{"formula": "Li2IBr", "sg": "P4/mmm", "xc": "DFT (PBEsol)", "elastic Debye temperature [K]": 234.6}
{"formula": "Mg2RhAu", "sg": "P4/mmm", "xc": "PET-OMAD-S (machine-learned potential)", "elastic Debye temperature [K]": 260.6}